Calculated properties

Within HISS, near-interface V_O, SiO$_2$ on Si-strained Si$_{0.5}$Ge$_{0.5}$(001) (within a-SiO$_2$, 5.6 Å beyond interface 1, first shell of 2 Si) (remark: one site in one model; shallow levels aren't counted) is found to have a stable charge state across the Si$_{0.5}$Ge$_{0.5}$ band gap of 0.00 e.